Task: estimate the r2SCAN+U result for Ni₂Mn₃Ti(PO₄)₆ (P1, triclinic).
Answer: energy above hull 42 meV/atom and density 3.53 g/cm³

Q: What does r2SCAN give for GdOCl (P4/nmm)?
A: The shear modulus is 39.4 GPa, the Young's modulus is 102 GPa, the Poisson ratio is 0.29, the density is 6.62 g/cm³, the hydrostatic bulk modulus is 76.4 GPa and the universal anisotropy index is 1.0.

Task: estimate the r2SCAN+U result for Zn2NiWO6 (P21/c).
Answer: volume 10 Å³/atom

Q: What does r2SCAN give for La2Ru2Sn2C (C2/m)?
A: The nearest neighbours (Ru–C) is 1.86 Å, the nearest neighbours (Ru–Sn) is 2.65 Å and the nearest neighbours (La–C) is 2.84 Å.

Task: estimate the r2SCAN+rVV10 result for C₄H₅F₂NO₂ (P2₁/c, monoclinic).
Answer: bulk modulus 16 GPa

Task: estimate the r2SCAN result for BaPd₂In₂ intermetallic (I4/mmm, tetragonal).
Answer: mean Bader charge (Ba) 1.28 e, mean Bader charge (Pd) -0.83 e and mean Bader charge (In) 0.19 e

Q: What does r2SCAN give for lithium tin iridium oxide (Li₄SnIrO₆) (C2, monoclinic)?
A: The mean Bader basin volume (Li) is 3.1 Å³, the mean Bader basin volume (Sn) is 9.8 Å³, the mean Bader basin volume (Ir) is 12.2 Å³ and the mean Bader basin volume (O) is 13.6 Å³.

Q: What does r2SCAN give for NiPdSn intermetallic (P2₁/m, monoclinic)?
A: The elastic constant (C11) is 192 GPa, the elastic constant (C12) is 142 GPa, the elastic constant (C13) is 113 GPa, the elastic constant (C22) is 177 GPa, the elastic constant (C23) is 121 GPa and the elastic constant (C33) is 181 GPa.

Q: What does r2SCAN give for Y₃BC₃ (Cmcm, orthorhombic) (remark: metallic, and in good metals electrons carry most of the heat)?
A: The bulk over shear modulus is 2.22, the longitudinal sound speed is 6.30 km/s, the transverse sound speed is 3.34 km/s, the mean sound speed is 3.74 km/s, the Debye temperature is 449 K and the minimum lattice thermal conductivity is 1.2 W/(m K).

Task: estimate the r2SCAN result for RaPa2N4 (Fd-3m).
Answer: volume 19 Å³/atom

Q: What does r2SCAN+rVV10 give for K₂CaYbBi₂ intermetallic (P4̄m2, tetragonal)?
A: The field gradient Vzz (K) is -0.182 ×10²¹ V/m², the field gradient's asymmetry (K) is 0.50, the quadrupole coupling size (K) is 0.265 MHz, the highest NQR line (K) is 0.138 MHz, the field gradient Vzz (Ca) is 1.17 ×10²¹ V/m² and the field gradient's asymmetry (Ca) is 0.00.

Task: estimate the r2SCAN+rVV10 result for tantalum ditelluride (P6₃/mmc, hexagonal).
Answer: mean Bader basin volume (Ta) 15.9 Å³ and mean Bader basin volume (Te) 32.9 Å³

Q: What does r2SCAN give for Sr₅Pt₃ intermetallic (P4/ncc, tetragonal)?
A: The formation energy is -0.8 eV/atom.

Q: What does r2SCAN give for platinum indium telluride (Pt₅InTe) (P4/mmm, tetragonal)?
A: The calculated band gap is 0.0 eV.

Task: estimate the r2SCAN result for Sc2Pd7Au3 (Fmmm).
Answer: formation energy -0.6 eV/atom

Task: estimate the r2SCAN+rVV10 shifted to the HSE06 gap result for NaTlCa2Cl6 (R3).
Answer: refractive index at long wavelengths 1.73, electronic permittivity 3.01, refractive index at 589 nm 1.77, birefringence at long wavelengths 0.021, birefringence at 589 nm 0.022 and Abbe number 34

Task: estimate the r2SCAN result for ordered Mg₀.₅Hg₀.₅SiP₂ (I4̄, tetragonal).
Answer: mean Bader basin volume (Mg) 6.7 Å³, mean Bader basin volume (Hg) 25.1 Å³, mean Bader basin volume (Si) 8.8 Å³ and mean Bader basin volume (P) 29.6 Å³

Q: What does r2SCAN give for lithium chromium plutonium sulfide (Li₃CrPu₂S₆) (C2/m, monoclinic)?
A: The calculated band gap is 0.5 eV.

Q: What does r2SCAN give for Ni3Pt (I4/mmm)?
A: The formation energy is -0.1 eV/atom.

Q: What does r2SCAN give for Pd₂Pt₄Cu₃ intermetallic (P3m1, trigonal)?
A: The mean interband ε2 from 800 to 2500 nm is 43.

Q: What does r2SCAN+rVV10 give for europium gallium iodide (Eu₂GaI) (P2₁/m, monoclinic)?
A: The mean Bader basin volume (Eu) is 24.5 Å³, the mean Bader basin volume (Ga) is 32.1 Å³ and the mean Bader basin volume (I) is 43.1 Å³.

Task: estimate the r2SCAN+rVV10 result for C34H32N2S2 (P-1).
Answer: electrons per atom (filled shells, S 3p) 3.8 and band centre from the valence band top (filled shells, S 3p) -3.85 eV

Q: What does r2SCAN+U give for sodium zinc nickel fluoride (Na₂ZnNiF₆) (P2₁/c, monoclinic)?
A: The mean spins with what they induce (Ni) is 2 μB.

Task: estimate the HSE06 result for terbium ruthenium iodide (Tb₇RuI₁₂) (R3̄, rhombohedral) (remark: 4f levels left out).
Answer: calculated least direct gap 0.24 eV